Calculated properties

Formula  Symmetry  System  Method  Remark  Result
LaFe2CoC  P4/mmm  -  rVV10  doubtful: the result may owe much to the strain of another method's geometry  largest single-site spin moment (m_max) 0.978 Bohr magnetons
C6H4N2Se  P21/c  P = 1.5 GPa  rVV10  doubtful: two programs disagree under rVV10  average electron effective mass 2.76 m0
SrLa2Se2F4  I4/mmm  -  OFR2  -  formation enthalpy -3.41 eV atom⁻¹
ordered Ba0.5Ca0.5CuAs  P-3m1  -  PET-OMAD-S (machine-learned potential)  -  frequency of the lowest Γ-point optical mode (negative values denote imaginary frequencies) 78.09 cm⁻¹
Mn2Ir2Co2GaSi  P-4m2  -  DFT (LDA)  -  electronic DOS in a window of about ±0.2 eV centered on the Fermi energy 0.361 states/eV per atom; DOS spin polarization near EF 95.11 %; largest single-site spin moment (m_max) 3.187 Bohr magnetons; magnetocrystalline anisotropy energy per unit volume (positive values favor an easy axis) -0.221 MJ/m³; orbital part of the moment on the most strongly magnetic element 0.074 Bohr magnetons
LaRhPdSbAs  P4/nmm  (001) plane strained biaxially by -4.5%  DFT-PBEsol  doubtful  electronic DOS in a window of about ±0.2 eV centered on the Fermi energy 0.450 states/eV per atom
thallium hexafluoroantimonate  R-3m  input structure in space group C2/m  DFT-HSE06  -  elastic stiffness c33 20.78 GPa; elastic stiffness c44 4.24 GPa; total-energy difference E − E_R-3m 0.00 meV/atom; Hill-averaged Poisson ratio 0.341; longitudinal acoustic velocity (polycrystalline average) 2.103 km/s; transverse wave speed cT in a polycrystalline solid 1.034 km/s
beta-KrF2  P42/mnm  at 8 GPa  r2SCAN+rVV10  -  hole effective mass (harmonic mean over directions) 1.435 m0